Simulation summary

RPBE run on O₂ on clean Cu(110), coverage 0.93 per nm², intact (remark: at best metastable, as a reacted form is lower in r2SCAN+rVV10) finished: minimum O-Cu distance between adsorbate O and surface Cu = 2.01 Å